Computed values

When Ba₂ZrSnO₆ in P4/mmm, #123 (P4/mmm order with 33% unlike pairs) is calculated with BLYP, the configurational energy (Fm3̄m ordering taken as zero) is 16.49 meV/atom.
When Li2CaSi in P4/mmm (P4/mmm order with 33% unlike pairs) is calculated with PBE, the configurational energy (Fm3̄m ordering taken as zero) is 320.7 meV/atom.